{"formula": "Ni5Rh5Pt2", "sg": "C2/m", "xc": "r2SCAN", "zz component of the Pt electric-field-gradient tensor in its principal axis system [×10²¹ V/m²]": 1.29, "Pt quadrupolar asymmetry parameter ηQ": 0.78}
{"formula": "CaGePt", "sg": "Imm2", "xc": "r2SCAN", "zz component of the Pt electric-field-gradient tensor in its principal axis system [×10²¹ V/m²]": 24.6, "Pt quadrupolar asymmetry parameter ηQ": 0.03}
{"formula": "PtSbZr", "sg": "Pnma", "xc": "r2SCAN", "zz component of the Pt electric-field-gradient tensor in its principal axis system [×10²¹ V/m²]": -9.08, "Pt quadrupolar asymmetry parameter ηQ": 0.22}
{"formula": "CrPt₂Rh₅", "sg": "I4/mmm", "xc": "r2SCAN", "zz component of the Pt electric-field-gradient tensor in its principal axis system [×10²¹ V/m²]": 3.69, "Pt quadrupolar asymmetry parameter ηQ": 0.00}